First-principles data

[vdW-DF-cx] Cs2TlAgBr6 (#225): E_form = -1.06 eV per atom
[r²SCAN] H4B2O4 (P21/c): E_form = -1.41 eV per atom; vs experiment: H4B2O4 (phase not stated): formation enthalpy -335.6 kcal/mol (single crystal, 298 K, reaction calorimetry)
[RPA] Heusler Ru2MnGa (#225), on the r2SCAN structure (remark: from α-Mn): E_form = -0.30 eV per atom
[PBE0] Bi2Hg3S2Cl8 (C2/m): E_form = -0.80 eV per atom
[AM05] tetragonal thallium indium diselenide (#140): E_form = -0.50 eV per atom
[HSE06] AgSbO3 (Fd-3m): E_form = -1.02 eV per atom
[PBEsol] orthorhombic calcium chloride (#58): E_form = -2.46 eV per atom; vs experiment: formation enthalpy -795 kJ/mol, or -2.747 eV/atom (298.15 K)
[vdW-DF2] Ba2TiO4 (P21/c): E_form = -3.40 eV per atom; vs experiment: formation enthalpy -2233.4 kJ/mol (monoclinic, 298 K)
[HSEsol] CrB-type YSi (Cmcm): E_form = -0.96 eV per atom; vs experiment: formation enthalpy -135 kJ/mol (298 K)
[optB88-vdW] c-zirconia: E_form = -3.69 eV per atom; vs experiment: ZrO2 (monoclinic, P21/c): formation enthalpy -1100 kJ/mol, or -3.8 eV/atom (298 K)
[r2SCAN+D4] orthorhombic copper germanate: E_form = -1.39 eV per atom
[HSE06] 1T-iron(II) iodide: E_form = -0.64 eV per atom; vs experiment: formation enthalpy -116 kJ/mol (trigonal)